When the triclinic Ba1 Ca1 Li4 N6 Si2 Sr1 (01-1) surface [P1, #1] is calculated with r2SCAN (remark: may be polar), the surface energy σ is 0.83 J/m². When the tetragonal Be1 Mg1 Se2 (102) surface [I-42d, #122] is calculated with r2SCAN, the surface energy σ is 0.50 J/m². When the tetragonal N4 Sc4 Zr1 (310) surface [I4/m, #87] is calculated with r2SCAN, the surface energy σ is 1.48 J/m². When the tetragonal Ba4 Ge1 Te2 (112) surface [I-42d, #122] is calculated with r2SCAN+rVV10, the surface energy σ is 0.59 J/m². When the orthorhombic Ge3 Y1 (041) surface [Cmcm, #63] is calculated with r2SCAN, the surface energy σ is 0.92 J/m². When the monoclinic Al1 Mo1 Si1 (010) surface [C2, #5] is calculated with r2SCAN, the surface energy σ is 2.16 J/m². When the enargite Cu3AsS4 (010) surface is calculated with r2SCAN, the surface energy σ is 0.29 J/m². When the (210) surface of Pd2IrO6 [P42/mnm] is calculated with PBEsol, the surface energy σ is 1.24 J/m². When the tetragonal Al1 Ta1 Zn2 (111) surface [P4/mmm, #123] is calculated with r2SCAN, the surface energy σ is 1.89 J/m². When the orthorhombic Hg1 La1 Pt4 (010) surface [Cmmm, #65] is calculated with r2SCAN, the surface energy σ is 1.06 J/m². When the t-hafnium oxide (102) surface is calculated with r2SCAN, the surface energy σ is 1.29 J/m². We ran r2SCAN on the trigonal Al4 C1 N3 Ti8 (01-11) surface [P-3m1, #164] and found that its surface energy σ is 2.04 J/m².